According to r2SCAN+rVV10, PaH3F9 (space group #9) has a total magnetic moment per atom of 0.08 Bohr magnetons per atom. At the r2SCAN+U level, Li4MnW3O12 (space group P2) shows a total magnetic moment per atom of 0.00 Bohr magnetons per atom.